[DFT (r2SCAN)] amorphous InGaZnO4 (cooled at 3 K/ps), Ga atom (bonded to 4 O; 3.73 Å from the defect) at interstitial H (charge -1; as a hydroxyl; nearest metals Ga at 2.4 Å, Ga at 2.4 Å, In at 2.6 Å, In at 2.7 Å and In at 2.9 Å) (remark: not checked against measurements; a learned potential made the glass; metals trap two of the electrons, and in HSE06 such forms are almost never as stable as charge +1; without the cell's charged background, about 0.2 eV higher per unit of positive charge; with the core hole its sign may differ): initial-state Ga 1s core-level binding energy shift relative to the Ga average in the defect-free film = 0.10 eV, initial-state contribution to the Ga 1s binding energy shift, referenced to the same atom with no defect present = -0.07 eV